Crystal, Symmetry, Case, Functional, Remark, Result
subsurface interstitial F under the Si-terminated tetragonal MoSi2(112) surface, -, "the most weakly bound atom of an adsorbed layer of 9.7 F atoms/nm² (8 per cell), with the others left on the surface, most stable site 2.15 to 4.3 Å deep", rev-vdW-DF2, "a whole plane shifted sideways, so it may depend on the slab's size", vertical position of F above the clean surface's outermost atoms -3.06 Å; F–Si nearest-neighbour distance 1.79 Å; F–Mo nearest-neighbour distance 2.14 Å; distance d_F–F to the nearest neighbouring F of the overlayer 4.15 Å; Bader net atomic charge Q(F) -0.92 e
Pd at the hcp Ru Σ7 (213̄0)[0001] symmetric tilt GB, -, "solute on the Ru site 2.1 Å away from the interface plane, boundary area of 0.61 nm² per solute atom", r²SCAN, this method missed its lab check, segregation energy from substitutional solution in bulk ruthenium (negative when the solute is bound) -0.25 eV
N1 Nb1, P6̄m2, "Sb diffusing by the vacancy mechanism, Nb-site substitutional–vacancy pair, vacancy also on the Nb site", optB86b-vdW on r²SCAN geometries, not checked against measurements, "vacancy–solute binding energy, positive for attraction 0.29 eV"
Ru2Al3, I4/mmm, "Re migration by the vacancy mechanism, on Al's site, paired with a vacancy of Al", r²SCAN, -, "QB(Re, TS) from Bader charge analysis -0.98 e; m_Re at the TS 0 μB; relaxation volume ΔV_rel at the transition state -6.8 Å^3; shortest Re-Ru interatomic distance at the saddle point 2.43 Å; shortest Re-Al interatomic distance at the saddle point 2.60 Å"
clean ZrN(100) surface after uptake of 7.2 F atoms/nm², -, "reaction F(g) → F(surface), A = 0.84 nm² per surface cell", rev-vdW-DF2//r²SCAN+rVV10, not checked against measurements, mean energy change of the reaction on going from zero to this coverage -5.83 eV
a free-standing (101) film of 6 cation layers cut from anatase (I41/amd) TiO2, -, "2×1 cell, bare, doped with 1 Hf for Ti per 39 Å² cell, dopants in the middle layers", one-shot HSE06 on r²SCAN+rVV10 orbitals and geometries, not checked against measurements; the k-mesh can miss a band edge, ionization energy of the surface with the higher vacuum level 8.42 eV; ionization energy of the surface with the lower vacuum level 8.35 eV
SiF4 adsorbed on Ru/Si-terminated CsCl-type RuSi(110) precovered with 12.3 F per nm², -, 0.97 nm² cell, RPBE//rev-vdW-DF2, the same calculation in rev-vdW-DF2 missed its lab check on clean surfaces; the surface itself rearranges; the layer rearranges into a lower form than its reference; an adsorbed state may be short-lived; the layer has a lower arrangement that the search missed; may include a further rebuilding of the surface, "adsorption energy, with more negative values meaning stronger binding 0.25 eV; adsorption energy difference from the bare surface (positive if weaker) 0.15 eV"
Pd at the Rh/TiN coincidence phase boundary with (111) planes facing each other and Ti-terminated TiN, -, "areal solute density 1/1.00 nm⁻², commensurate 16:13 surface cells, θ = 13.9°, ε(TiN) = -0.4%, -0.4%", r²SCAN, "not checked against measurements; an idealized interface, with no sites tried inside the TiN; the conductor would break within itself first", "fracture-surface segregation energy of a solute from a substitutional site in bulk Rh to the TiN fracture surface, negative if bound -0.96 eV"